crystal  system  functional  remark  energy required to break the bond at T = 0 K [eV]
gas-phase dissociation HfI(NMe2)3 → Hf(NMe2)3 + I  -  ωB97M-V//ωB97X-D3(BJ)  not checked against measurements  4.25
gas-phase bond fission of SiFClBr yielding SiFBr + Cl  -  ωB97M-V//ωB97X-D3(BJ)  not checked against measurements  2.64
the gas-phase dissociation Ti(OEt) → Ti + OEt  -  B2GP-PLYP-D3(BJ)//ωB97X-D3(BJ)  not checked against measurements; a ground state's spin is unsure; a structure keeps a stray imaginary mode  3.83
gas-phase bond fission of WFCl5 yielding WCl5 + F  -  B2GP-PLYP-D3(BJ)//ωB97X-D3(BJ)  not checked against measurements  3.87
gas-phase dissociation SiEtF → SiEt + F  -  r2SCAN-D4//ωB97X-D3(BJ)  not checked against measurements  6.19
the gas-phase dissociation GeCl4(PMe3) → GeCl4 + PMe3  -  B2GP-PLYP-D3(BJ)//ωB97X-D3(BJ)  not checked against measurements  0.48
gas-phase bond fission of WCl2(OH) yielding WCl(OH) + Cl  -  r2SCAN-D4//ωB97X-D3(BJ)  not checked against measurements; a ground state's spin is unsure  4.75
gas-phase dissociation WMe → W + CH3  -  PBE0-D3(BJ)//ωB97X-D3(BJ)  not checked against measurements; a ground state's spin is unsure  2.65
the gas-phase dissociation SiHBr3 → SiBr3 + H  -  ωB97M-V//ωB97X-D3(BJ)  not checked against measurements  3.75
gas-phase dissociation WO2Me → WO2 + CH3  -  r2SCAN-D4//ωB97X-D3(BJ)  not checked against measurements  3.34
the gas-phase dissociation ZnF(acac) → Zn(acac) + F  acac: acetylacetonato  B2GP-PLYP-D3(BJ)//ωB97X-D3(BJ)  not checked against measurements  5.29
gas-phase dissociation SiH3(iPr-amd) → SiH2(iPr-amd) + H  iPr-amd: N,N'-diisopropylacetamidinato  ωB97M-V//ωB97X-D3(BJ)  not checked against measurements  3.71
the gas-phase dissociation MoO2Cl(NEt2) → MoO2Cl + NEt2  -  B2GP-PLYP-D3(BJ)//ωB97X-D3(BJ)  not checked against measurements  3.94
gas-phase dissociation HfCl4(PMe3) → HfCl3(PMe3) + Cl  -  r2SCAN-D4//ωB97X-D3(BJ)  not checked against measurements  5.06
gas-phase bond fission of RuOBr4 yielding RuBr4 + O  -  B2GP-PLYP-D3(BJ)//ωB97X-D3(BJ)  not checked against measurements  3.87
gas-phase bond fission of RuO(OH) yielding Ru(OH) + O  -  CCSD(T)//ωB97X-D3(BJ)  not checked against measurements; some of this molecule's thresholds have a large triples correction; a ground state's spin is unsure  5.55
gas-phase bond fission of AlBrI yielding AlI + Br  -  PBE0-D3(BJ)//ωB97X-D3(BJ)  not checked against measurements  2.56
gas-phase dissociation TeMe(SiH3) → TeMe + SiH3  -  r2SCAN-D4//ωB97X-D3(BJ)  not checked against measurements  2.47
gas-phase dissociation YMe2(OH) → YMe2 + OH  -  CCSD(T)//ωB97X-D3(BJ)  not checked against measurements  5.53
gas-phase bond fission of CF3Br yielding CF3 + Br  -  CCSD(T)//ωB97X-D3(BJ)  not checked against measurements  2.96
gas-phase bond fission of HfCl4(C2H4) yielding HfCl3(C2H4) + Cl  -  ωB97M-V//ωB97X-D3(BJ)  not checked against measurements  4.17
the gas-phase dissociation FeCpH(CO) → FeCp(CO) + H  -  r2SCAN-D4//ωB97X-D3(BJ)  not checked against measurements  2.38
gas-phase dissociation Rh(OMe)3 → Rh(OMe)2 + OCH3  -  PBE0-D3(BJ)//ωB97X-D3(BJ)  not checked against measurements  2.09
gas-phase bond fission of TiCl(NH3) yielding Ti(NH3) + Cl  -  ωB97M-V//ωB97X-D3(BJ)  not checked against measurements; a ground state's spin is unsure  4.74
the gas-phase dissociation SiCl4(PMe3) → SiCl4 + PMe3  -  B2GP-PLYP-D3(BJ)//ωB97X-D3(BJ)  not checked against measurements  0.23
gas-phase dissociation GeHMe2 → GeHMe + CH3  -  r2SCAN-D4//ωB97X-D3(BJ)  not checked against measurements  2.13
gas-phase dissociation Zr(OMe) → Zr + OCH3  -  ωB97M-V//ωB97X-D3(BJ)  not checked against measurements; an atom's spin-orbit lowering may be too small  4.73
the gas-phase dissociation GeH2Cl2 → GeHCl2 + H  -  PBE0-D3(BJ)//ωB97X-D3(BJ)  not checked against measurements  3.26
cleavage of the SiH–CF3 bond in gas-phase SiH(CF3)  -  r2SCAN-D4//ωB97X-D3(BJ)  not checked against measurements  2.78
gas-phase bond fission of TaCl3Br2 yielding TaCl2Br2 + Cl  -  PBE0-D3(BJ)//ωB97X-D3(BJ)  not checked against measurements  3.59
gas-phase dissociation Hdmae → (CH3)2NCHCH2OH + H  parent molecule: 2-dimethylaminoethanol  ωB97M-V//ωB97X-D3(BJ)  not checked against measurements  3.85
the gas-phase dissociation TaF4(OSiMe3) → TaF4 + OSiMe3  -  ωB97M-V//ωB97X-D3(BJ)  not checked against measurements  5.44